DFT results

| compound | case | theory | remark | E⊥ in the film (normal to the film plane, negative if opposing P) [MV/cm] |
|---|---|---|---|---|
| short-circuited Ru(0001)/HfO2(111)/Ru(0001) capacitor with a polar Pca2_1 film | 6 cation planes thick, hcp Ru strained to fit the film, abrupt single-domain model, polarization counted from cubic fluorite, with 1/2 N added for each outermost cation at its top interface, polarized toward the top interface | LDA on r2SCAN+rVV10 geometries | not checked against measurements | 2.1 |
| short-circuited TiN(111)/Al0.67Sc0.33N(0001)/TiN(111) capacitor with a wurtzite film and Ti-terminated electrodes | 8 cation planes, ordered zigzag-chain alloy, strained rock-salt TiN (film lattice), abrupt monodomain, Mo replacing the metal of the top electrode's first plane, P toward the top interface | LDA on r2SCAN+rVV10 geometries | not checked against measurements; the electrode is strained by up to 5.6% | 5.0 |
| shorted capacitor of tetragonal (P4mm) PbZr0.5Ti0.5O3 (001) between Ru(0001) electrodes | 11 cation planes thick, ending in (Zr,Ti)O2, ordered alloy, hcp Ru strained to fit the film, abrupt single-domain model | RPBE on r2SCAN+rVV10 geometries | not checked against measurements | -1.3 |
| a shorted capacitor of polar (Pca21) Hf0.5Zr0.5O2 (001) between Ag(110) electrodes | 8 cation planes thick, ordered alloy, fcc Ag strained to fit the film, abrupt single-domain model, polarization counted from cubic fluorite | PBEsol on r2SCAN+rVV10 geometries | not checked against measurements; the electrode is strained by up to 6.8%; an electrode reconstructed | -2.8 |
| shorted metal-ferroelectric-metal structure of Pca2_1 Hf0.5Zr0.5O2(001) with Ti-terminated TiN(111) as top and bottom electrodes | 8 cation planes thick, ordered alloy, rock-salt TiN strained to fit the film, abrupt single-domain model, polarization counted from cubic fluorite, with Nb in place of all the outermost cations and 1/2 O added for each outermost cation at its top interface, polarized away from the top interface | LDA on r2SCAN+rVV10 geometries | not checked against measurements; the film became distorted at an interface | -6.7 |
| shorted metal-ferroelectric-metal structure of Pca2_1 HfO2(001) with W-terminated WN(0001) as top and bottom electrodes | 8 cation layers thick, NiAs-type WN strained to match the film, abrupt interfaces, single domain, polarization referenced to cubic fluorite | TASK on r2SCAN+rVV10 geometries | not checked against measurements; the electrode is strained by up to 6.7% | 3.2 |
| a shorted capacitor of wurtzite Al0.67Sc0.33N (0001) between Pt(111) electrodes | 8 cation planes thick, ordered alloy with zigzag chains of the rarer cation, fcc Pt strained to fit the film, single domain, with 1/3 O added for each outermost cation at its top interface, polarized away from the top interface | LDA on r2SCAN+rVV10 geometries | not checked against measurements; an interface reacted | 3.6 |
| metal-ferroelectric-metal stack of (001)-oriented Pca2_1 HfO2 and Si-terminated CoSi2(001) at zero bias | 8 cation layers thick, fluorite-type CoSi2 strained to match the film, abrupt interfaces, single domain, polarization relative to cubic fluorite | TASK on r2SCAN+rVV10 geometries | not checked against measurements; the electrode is strained by up to 5.6% | 0.0 |
| a shorted capacitor of polar (Pca21) ZrO2 (001) between W(110) electrodes | 8 cation planes thick, bcc W strained to fit the film, abrupt single-domain model, polarization counted from cubic fluorite, with 1/2 O removed for each outermost cation at its top interface, polarized away from the top interface | RPBE on r2SCAN+rVV10 geometries | not checked against measurements | 2.7 |
| polar orthorhombic Hf0.5Zr0.5O2(111) thin film (space group Pca2_1) with rhodium (111) top and bottom electrodes shorted together | 6 cation planes thick, ordered alloy, fcc Rh strained to fit the film, abrupt single-domain model, polarization counted from cubic fluorite, with 1/2 O removed and 1/2 F added for each outermost cation at its top interface, polarized away from the top interface | PBEsol on r2SCAN+rVV10 geometries | not checked against measurements | 2.6 |
| t-KNbO3(001) (space group P4mm) between Ru-terminated RuAl(001) electrodes in short circuit | 16-cation-plane film, NbO2-terminated at the bottom and KO-terminated at the top, RuAl (CsCl type) strained to the film in-plane lattice, sharp interfaces, single domain, polarization up, toward the top electrode | LDA on r2SCAN+rVV10 geometries | not checked against measurements; the electrode is strained by up to 5.8%; sensitive to the k-mesh; carriers spilled into the film in r2SCAN+rVV10, so barriers and fields reflect a pinned band edge, not the interface | -2.0 |
| wurtzite Al0.67Sc0.33N(0001) film sandwiched between two Mo(110) electrodes under short-circuit boundary conditions | 8 cation planes thick, ordered alloy with zigzag chains of the rarer cation, bcc Mo strained to fit the film, single domain, with Y in place of all the outermost cations at its top interface, polarized away from the top interface | LDA on r2SCAN+rVV10 geometries | not checked against measurements; carriers spilled into the film in r2SCAN+rVV10, so barriers and fields reflect a pinned band edge, not the interface | 9.8 |
| LaNiO3(001)/Pca2_1-ZrO2(001)/LaNiO3(001) heterostructure in short circuit with NiO2 electrode termination at both interfaces | film thickness 8 cation planes, cubic perovskite LaNiO3 matched to the film, single-domain model with abrupt interfaces, polarization counted from cubic fluorite | r2SCAN+rVV10 | not checked against measurements; the electrode is strained by up to 5.7%; an electrode reconstructed; sensitive to spin; carriers spilled into the film in r2SCAN+rVV10, so barriers and fields reflect a pinned band edge, not the interface | -0.8 |
| shorted metal-ferroelectric-metal structure of Pca2_1 ZrO2(001) with Ti-terminated TiN(111) as top and bottom electrodes | 8 cation planes thick, rock-salt TiN strained to fit the film, abrupt single-domain model, polarization counted from cubic fluorite, with 1/2 H added for each outermost cation at its top interface, polarized away from the top interface | PBEsol on r2SCAN+rVV10 geometries | not checked against measurements; a band edge is near the Fermi level in r2SCAN+rVV10, so carriers may spill into the film | -2.0 |
| short-circuited W(110)/Hf0.5Zr0.5O2(001)/W(110) capacitor with a polar Pca2_1 film | 8 cation planes thick, ordered alloy, bcc W strained to fit the film, abrupt single-domain model, polarization counted from cubic fluorite, with 1/2 O removed for each outermost cation at its top interface, polarized away from the top interface | LDA on r2SCAN+rVV10 geometries | not checked against measurements | 2.7 |
| polar orthorhombic Hf0.5Zr0.5O2(111) thin film (space group Pca2_1) with iridium (111) top and bottom electrodes shorted together | 6 cation planes thick, ordered alloy, fcc Ir strained to fit the film, abrupt single-domain model, polarization counted from cubic fluorite, with 1/2 H added for each outermost cation at its top interface, polarized toward the top interface | PBEsol on r2SCAN+rVV10 geometries | not checked against measurements | -0.6 |
| polar orthorhombic Hf0.5Zr0.5O2(111) thin film (space group Pca2_1) with platinum (111) top and bottom electrodes shorted together | 6 cation planes thick, ordered alloy, fcc Pt strained to fit the film, abrupt single-domain model, polarization counted from cubic fluorite, with 1/2 N added for each outermost cation at its top interface, polarized toward the top interface | RPBE on r2SCAN+rVV10 geometries | not checked against measurements; an electrode reconstructed | -1.8 |
| shorted capacitor of polar (Pca21) Hf0.5Zr0.5O2 (001) on Ti-ended TiN(111) and under Au(111) | 8 cation planes thick, ordered alloy, rock-salt TiN and fcc Au strained to fit the film, abrupt single-domain model, polarization counted from cubic fluorite, polarized away from the top interface | PBEsol on r2SCAN+rVV10 geometries | not checked against measurements; the film became distorted at an interface | -10.6 |
| a shorted capacitor of wurtzite Al0.67Sc0.33N (0001) between Co(0001) electrodes | 8 cation planes thick, ordered alloy with zigzag chains of the rarer cation, hcp Co strained to fit the film, abrupt single-domain model | LDA on r2SCAN+rVV10 geometries | not checked against measurements; an electrode reconstructed | 0.3 |
| metal-ferroelectric-metal stack of (001)-oriented Pca2_1 Hf0.5Zr0.5O2 and Si-terminated CoSi2(001) at zero bias | 8 cation planes thick, ordered alloy, fluorite-type CoSi2 strained to fit the film, abrupt single-domain model, polarization counted from cubic fluorite, with 1/2 O removed and 1/2 N added for each outermost cation at its top interface, polarized toward the top interface | TASK on r2SCAN+rVV10 geometries | not checked against measurements; the electrode is strained by up to 5.1% | 2.8 |
| short-circuited Mo(110)/Hf0.5Zr0.5O2(001)/Mo(110) capacitor with a polar Pca2_1 film | film thickness 8 cation layers, ordered cations, bcc Mo constrained to the film's in-plane lattice, abrupt junctions, one domain, P vs. cubic fluorite, top interface fully Sc-substituted in its last cation plane and deficient by 1/2 O per cation of that plane, P towards the substituted interface | TASK on r2SCAN+rVV10 geometries | not checked against measurements; the film became distorted at an interface | -4.4 |
| shorted capacitor with a tetragonal BaTiO3 (001) ferroelectric layer (P4mm) on SrRuO3(001) with SrO termination and under Ag(001) | slab of 17 cation planes, TiO2-terminated, cubic perovskite SrRuO3 and fcc Ag strained to fit the film, sharp single-domain model, P directed toward the bottom interface | RPBE on r2SCAN+rVV10 geometries | not checked against measurements; sensitive to spin; carriers spilled into the film in r2SCAN+rVV10, so barriers and fields reflect a pinned band edge, not the interface | 0.3 |